Computed values

At the DFT-r2SCAN level, Y3Pt4In4 (Immm) shows a volume per atom of 21.7 Å3/atom.